{"formula": "Na2LiF3", "sg": "C2/c", "xc": "DFT (PBEsol)", "density ρ [g/cm^3]": 2.75}
{"formula": "LiSr2AgSb2", "sg": "P-6m2", "xc": "HSE06 hybrid DFT", "computed band gap [eV]": 0.9}
{"formula": "SrNi3Cd5", "sg": "I4mm", "xc": "r2SCAN meta-GGA", "average volume per atom [Å^3/atom]": 19}
{"formula": "O3-NiO2", "xc": "r2SCAN+rVV10", "average volume per atom [Å^3/atom]": 10}